Stillinger-Weber (force field) predicts that Cd₃S₄Zn (space group Cm, No. 8) (+2.4% uniaxial strain along [100]) has an energy relative to the unstrained structure of 4.177 meV per atom and a uniaxial stress (tension positive) of 2.381 GPa.

DFT-PBEsol gives Co₂RuSi₆ (space group Immm, No. 71) (at 5 GPa) a maximum first-shell Ru–neighbour separation r_max of 2.414 Å and a relative volume change of -2.412 %.

DFT (LDA) predicts that In₂PSb (space group Cm, No. 8) (-1.5% biaxial strain in the (001) plane, other dimensions held) has a mean density of states in a window of roughly ±0.2 eV centred on E_F of 0.399 states/eV per atom, an energy relative to the unstrained structure of 5.214 meV per atom and a mean in-plane normal stress in the tension-positive convention of -2.505 GPa.

AM05 predicts that TiW (space group P4/mmm, No. 123) has a mean density of states in a window of roughly ±0.2 eV centred on E_F of 1.263 states/eV per atom, an average electron speed at the Fermi level of 3.702 10⁵ m/s and a largest local magnetic moment (spin contribution) of 0.000 μB.

SevenNet-l3i5 (machine-learned potential) gives NbO₉Rb₃Ta₂ (space group P3̄m1, No. 164) a ΔE_f of -2.5 eV/atom.

HSE06@PBE predicts that HfS₄Zr (space group C2/m, No. 12) (+1% biaxial strain in the (100) plane) has a calculated E_g^dir of 1.749 eV.

DFT (LDA) gives GaSbTi (space group Fdd2, No. 43) (+2.25% shear strain between [001] and [010]) a mean density of states in a window of roughly ±0.2 eV centred on E_F of 0.389 states/eV per atom.

DFT-PBEsol gives Cu₂TiZr (space group Cm, No. 8) (-0.5% uniaxial strain along [001]) a cell volume per atom of 15 A^3/atom.

DFT-PBEsol predicts that Cu₁₀HfSr (space group P6/mmm, No. 191) (-0.75% biaxial strain in the (10-10) plane) has a cell volume per atom of 14 A^3/atom.

DFT-PBEsol predicts that BCoFe (space group Fmmm, No. 69) has a magnetic moment per atom of 0.9 μ_B/atom.

PET-OMat-S (machine-learned potential) gives MoN₂Ti (space group P6̄, No. 174) an elastic stiffness coefficient c44 of 142.0 GPa, a VRH Poisson's ratio of 0.293, a polycrystalline longitudinal elastic wave velocity v_l of 8.321 km/s, a shear sound speed (polycrystalline) of 4.504 km/s and a θ_D^el of 681.2 K.

LAK predicts that TaSnTe4 (space group P3m1) has a mean density of states in a window of roughly ±0.2 eV centred on E_F of 0.626 states/eV per atom.

SevenNet-l3i5 (machine-learned potential) gives AuCoFe₂ (space group P4/mmm, No. 123) (remark: doubtful: it relaxed to a cell whose proportions differ from the given one's by over 8%) a ΔE_f of 0.1 eV/atom.

HSE06@PBE predicts that CaO₆Sn₂Sr (space group Amm2, No. 38) has a calculated E_g^dir of 4.047 eV.

DFT-PBEsol gives SSeZn₂ (space group Cm, No. 8) (+1% biaxial strain in the (100) plane) a directionally averaged hole effective mass (harmonic mean) of 0.285 m₀, an energy relative to the unstrained structure of 1.835 meV per atom and a mean in-plane normal stress in the tension-positive convention of 1.404 GPa.

PBE+U predicts that ZnWO3 (space group C2/m) has a calculated E_gap of 0.2 eV.